Within PBEsol, Si3Ta2C2N3 in R3m (at 16 GPa) is found to have a DOS within ~0.2 eV of E_F of 0.185 states/eV per atom.

Within LDA, MnFe2Ni in P4/mmm, no. 123 (remark: doubtful) is found to have a DOS within ~0.2 eV of E_F of 1.246 states/eV per atom, an avg. Fermi velocity v_F of 2.917 10⁵ m/s, a spin polarization P close to the Fermi level of -1.02 %, a largest atomic spin magnetic moment of 1.387 Bohr magnetons, a magnetocrystalline anisotropy per atom (positive favours an easy axis over an easy plane) of 0.046 meV per atom and a MAE density (easy axis if positive) of 0.736 MJ/m³.

MgCu2ZnO4 in Pmm2, no. 25 was studied in r2SCAN+rVV10, where its DOS within ~0.2 eV of E_F equals 0.160 states/eV per atom, its spin polarization P close to the Fermi level equals -32.73 % and its largest atomic spin magnetic moment equals 0.532 Bohr magnetons.

ScCu3P2 in P-3m1 (on the lattice of YCu3P2) was studied in r2SCAN-L, where its DOS within ~0.2 eV of E_F equals 0.088 states/eV per atom.

Within r2SCAN, Ag5Al3 in P3m1, no. 156 (remark: doubtful) is found to have a DOS within ~0.2 eV of E_F of 0.255 states/eV per atom.

MgZnSiAl2 in I4mm, no. 107 (+1% uniaxial strain along [110]) was studied in LDA (VWN), where its DOS within ~0.2 eV of E_F equals 0.320 states/eV per atom.

Within BLYP, Rh7Au in Fm-3m, no. 225 is found to have a DOS within ~0.2 eV of E_F of 1.812 states/eV per atom.

Within HSE06, YCuZnAl2 in I4mm, no. 107 is found to have a DOS within ~0.2 eV of E_F of 0.289 states/eV per atom.

alpha-TiPt (+2% biaxial strain in the (100) plane) was studied in OFR2, where its DOS within ~0.2 eV of E_F equals 1.012 states/eV per atom and its avg. Fermi velocity v_F equals 2.998 10⁵ m/s.

Within PBEsol, ZnHg2SSe2 in P3m1, no. 156 is found to have a DOS within ~0.2 eV of E_F of 0.439 states/eV per atom.

Within vdW-DF-cx, Lu3PBi2 in P-3m1, no. 164 (-2.25% biaxial strain in the (0001) plane) is found to have a DOS within ~0.2 eV of E_F of 0.251 states/eV per atom.

HfNbRuNi in P4mm, no. 99 was studied in M06-SX (remark: doubtful), where its DOS within ~0.2 eV of E_F equals 0.422 states/eV per atom.

Sn2ZnN in P6_3/mmc, no. 194 (on the lattice of Ti2ZnN) was studied in PBEsol, where its DOS within ~0.2 eV of E_F equals 0.320 states/eV per atom.

Within HSE06, LaAgZn2 in Fm-3m (on the lattice of ZrAgZn2) is found to have a DOS within ~0.2 eV of E_F of 0.227 states/eV per atom and an avg. Fermi velocity v_F of 6.204 10⁵ m/s.

Ta2Se3 in P21/m (-1.5% biaxial strain in the (100) plane) was studied in PBEsol, where its DOS within ~0.2 eV of E_F equals 0.355 states/eV per atom, its elastic strain energy equals 5.427 meV per atom and its mean biaxial stress (tension positive) equals -3.113 GPa.

Within PBEsol, BaCuZnGe2 in I-4m2, no. 119 is found to have a DOS within ~0.2 eV of E_F of 0.315 states/eV per atom, a VRH shear modulus G of 41.16 GPa, a polycrystalline Young's modulus (Hill) of 102.9 GPa, a C11 of 126.4 GPa, a C12 of 35.36 GPa and a C13 of 48.57 GPa.

Within LDA, Au5Al2 in I4/mmm (at 2.5 GPa) (remark: doubtful: it relaxed to a cell whose proportions differ from the given one's by over 8%) is found to have a DOS within ~0.2 eV of E_F of 0.259 states/eV per atom.

LaFe2Ge in P6_3/mmc, no. 194 was studied in r2SCAN+SOC, where its DOS within ~0.2 eV of E_F equals 0.755 states/eV per atom, its largest atomic spin magnetic moment equals 2.514 Bohr magnetons and its maximum absolute m_orb over all atomic sites equals 0.052 Bohr magnetons.

Nb2IrGa3 in R-3m was studied in r2SCAN+SOC, where its DOS within ~0.2 eV of E_F equals 0.557 states/eV per atom.

Within PBEsol, NbV2Pb6 in C222, no. 21 is found to have a DOS within ~0.2 eV of E_F of 0.735 states/eV per atom, a spin polarization P close to the Fermi level of 15.46 % and a largest atomic spin magnetic moment of 1.618 Bohr magnetons.

Within vdW-DF2, Ca2Ni3As in R-3m is found to have a DOS within ~0.2 eV of E_F of 0.604 states/eV per atom.

Ca8Rh in Fm-3m, no. 225 was studied in vdW-DF-cx (remark: doubtful), where its DOS within ~0.2 eV of E_F equals 0.792 states/eV per atom.

Y3PtLi2 in P-3m1, no. 164 was studied in LAK, where its DOS within ~0.2 eV of E_F equals 0.551 states/eV per atom.

Zr3O in P6_322, no. 182 (+1% biaxial strain in the (0001) plane) was studied in PBEsol, where its DOS within ~0.2 eV of E_F equals 0.699 states/eV per atom, its elastic strain energy equals 2.647 meV per atom and its mean biaxial stress (tension positive) equals 2.490 GPa.